DFT results

Ba3ZrTi2O9 [Pmm2], +2% uniaxial strain along [001] by SCAN → computed minimum direct energy gap 3.098 eV
InTe, sheet by DFT-HSE06 → computed minimum direct energy gap 2.464 eV